First-principles data

- Y2ScRh3Ni3In3 (Imm2): r²SCAN lowest zone-center optical phonon frequency (negative if imaginary) 56.53 cm^-1
- MgNbVO2F8 (Cm): PET-OMat-S+D3(BJ) (machine-learned potential) lowest zone-center optical phonon frequency (negative if imaginary) 51.40 cm^-1
- GeSi6C (R3m), at 10 GPa: PBEsol lowest zone-center optical phonon frequency (negative if imaginary) 66.01 cm^-1
- HfW3Se7Te (P3m1): rVV10 lowest zone-center optical phonon frequency (negative if imaginary) 12.67 cm^-1
- SnGeSi (P3m1), (0001)-plane biaxial strain: -2%: SevenNet-l3i5 (machine-learned potential) lowest zone-center optical phonon frequency (negative if imaginary) 43.94 cm^-1
- Ir5Pt (Cmmm), (001)-plane biaxial strain: +1%: r²SCAN lowest zone-center optical phonon frequency (negative if imaginary) 99.02 cm^-1
- La2CF2 (P-3m1): r²SCAN lowest zone-center optical phonon frequency (negative if imaginary) 90.56 cm^-1, lattice thermal conductivity (κ_xx + κ_yy + κ_zz)/3 at 300 K 2.615 W m-1 K-1, lattice thermal conductivity perpendicular to the c axis at 300 K 2.796 W m-1 K-1, average lattice thermal conductivity of the isotopically pure crystal at 300 K 2.615 W m-1 K-1
- MgMnCo4Au2N2 (I4/mmm): PBEsol lowest zone-center optical phonon frequency (negative if imaginary) 67.29 cm^-1
- Ta4CoSi (I422), uniaxially strained by +1.6% along [110], zero transverse strain: r²SCAN lowest zone-center optical phonon frequency (negative if imaginary) 90.27 cm^-1
- MoN2 (P63/mmc), ε_[11-20] = -2.4%, uniaxial: r²SCAN lowest zone-center optical phonon frequency (negative if imaginary) 160.2 cm^-1, lattice thermal conductivity (κ_xx + κ_yy + κ_zz)/3 at 300 K 129.8 W m-1 K-1, lattice thermal conductivity perpendicular to the c axis at 300 K 128.9 W m-1 K-1, c-axis κ_lat at 300 K 131.5 W m-1 K-1, average lattice thermal conductivity of the isotopically pure crystal at 300 K 183.3 W m-1 K-1
- Mo2WRu3Ni6 (C2/m), (001)-plane biaxial strain: -2.4%: PBEsol lowest zone-center optical phonon frequency (negative if imaginary) 92.00 cm^-1
- SrPdAg4 (P-6m2), biaxially strained by -3% in the (10-10) plane, cell otherwise fixed: PBEsol lowest zone-center optical phonon frequency (negative if imaginary) 50.28 cm^-1
- Hf2TiSSe5 (P3m1): rVV10 lowest zone-center optical phonon frequency (negative if imaginary) 19.10 cm^-1
- CoCuPd8 (Cmmm): EAM (force field) lowest zone-center optical phonon frequency (negative if imaginary) 83.60 cm^-1
- Ga4GeO4 (I-4): r²SCAN lowest zone-center optical phonon frequency (negative if imaginary) 116.8 cm^-1, average high-frequency dielectric constant 5.574, long-wavelength refractive index n_∞ averaged over polarisation directions 2.361
- MnGa (P213), under 10 GPa: r²SCAN lowest zone-center optical phonon frequency (negative if imaginary) 74.52 cm^-1
- La2CuSbS5 (Ima2): PBEsol lowest zone-center optical phonon frequency (negative if imaginary) 30.10 cm^-1
- In3AlSe6 (R3), on the lattice of In3AlS6: PBEsol lowest zone-center optical phonon frequency (negative if imaginary) 43.56 cm^-1
- CuAgIn4 (P4/mmm), on the lattice of AuAgIn4: r²SCAN lowest zone-center optical phonon frequency (negative if imaginary) 57.14 cm^-1
- RbScSnBr6 (P312): MACE-MPA-0 (machine-learned potential) lowest zone-center optical phonon frequency (negative if imaginary) 17.35 cm^-1
- Y3OsZn2 (P4/mmm): HSE06 lowest zone-center optical phonon frequency (negative if imaginary) 77.73 cm^-1
- Ir3Ga2Al (P4/mmm), (001)-plane biaxial strain: +0.75%: PBEsol lowest zone-center optical phonon frequency (negative if imaginary) 70.46 cm^-1
- MgHf2Pt2 (Immm): PBEsol lowest zone-center optical phonon frequency (negative if imaginary) 70.69 cm^-1, electron-phonon coupling constant λ 0.856, mean free path l_e of conduction electrons at 300 K 3.890 nm
- BaGe2Si2 (P-3m1): PBEsol lowest zone-center optical phonon frequency (negative if imaginary) 94.81 cm^-1, ab-plane electron-phonon resistivity at 300 K 16.18 μΩ cm, phonon-induced electrical resistivity in the c direction at 300 K 32.00 μΩ cm, electron-phonon coupling constant λ 0.328, mean free path l_e of conduction electrons at 300 K 12.06 nm